{"formula": "TaB2(10-11)/NiO(100) junction", "xc": "r2SCAN+rVV10", "remark": "this method failed a lab check: work of separation", "work of separation W_sep [J/m²]": 1.74}
{"formula": "Si(001) contacted by PtSi, with segregated Y", "xc": "r2SCAN with HSE06 band edges", "remark": "this method failed its lab check", "ΦBn [eV]": 0.42, "ΦBp [eV]": 0.70}
{"formula": "Ti3Al(0001)/Sb2Te3(0001) junction", "xc": "r2SCAN+rVV10", "remark": "this method failed a lab check: work of separation", "work of separation W_sep [J/m²]": 1.54}
{"formula": "InAlP2(001) contacted by Cr", "xc": "r2SCAN with HSE06 band edges", "remark": "this method failed a lab check: a barrier's change between two contacts on one III–V crystal; this method failed a lab check: a barrier's change between two nitrides or other such compounds on Si or Ge", "ΦBn [eV]": 0.96, "ΦBp [eV]": 1.27}
{"formula": "6H-SiC(000-1) contacted by TiIr3", "xc": "r2SCAN with HSE06 band edges", "remark": "this method failed its lab check", "ΦBn [eV]": 1.43, "ΦBp [eV]": 1.48}
{"formula": "Si→Bi substitution at the ScSi(010)/Si(001) junction interface", "case": "incorporated dose: 0.42x10^14 at/cm2", "xc": "DFT-r2SCAN", "remark": "an idealized interface; this method failed its lab check", "energy change on moving the impurity from bulk silicon to the interface [eV]": -0.64, "impurity segregation energy (interface minus bulk ScSi) [eV]": -0.20}
{"formula": "RbLuS2(0001)/KN3(100) junction", "xc": "r2SCAN+rVV10", "work of separation W_sep [J/m²]": 0.14, "shortest distance across the interface [angstrom]": 3.11, "interfacial dipole [eV]": -0.21}
{"formula": "TiIr on CdZnTe2(110)", "xc": "r2SCAN with HSE06 band edges", "remark": "this method failed its lab check", "ΦBn [eV]": 0.47, "ΦBp [eV]": 1.01}
{"formula": "Hf2N2S(0001)/Ge(111) junction", "xc": "r2SCAN+rVV10", "work of separation W_sep [J/m²]": 0.97, "shortest distance across the interface [angstrom]": 2.03, "interfacial dipole [eV]": -0.46}
{"formula": "GaAs/In0.625Ga0.375As0.125P0.875 interface, coherently strained to (001)-oriented GaAs", "xc": "HSE06+SOC", "ΔEc (In0.625Ga0.375As0.125P0.875 relative to GaAs) [eV]": -0.031, "ΔEv (GaAs relative to In0.625Ga0.375As0.125P0.875) [eV]": 0.305, "computed band gap Eg of GaAs [eV]": 1.304, "computed band gap Eg of In0.625Ga0.375As0.125P0.875 [eV]": 1.579}
{"formula": "V3Sn on InGaP2(001)", "xc": "DFT-r2SCAN", "γ_int [J/m²]": -0.20}
{"formula": "amorphous La0.5Sc0.5O1.29N0.14 on top of GaN", "xc": "dielectric-dependent PBE0", "remark": "a learned potential made the glass", "computed insulator band gap [eV]": 4.436}